## trigonal YCu3P2 in No. 164
r²SCAN results
a-axis lattice constant: 3.954 Å
lattice parameter c: 6.595 Å
ρ: 6.351 g/cm^3
mean nearest-neighbour distance: 2.457 Å
avg. distance from P to its 3 NNs: 2.343 Å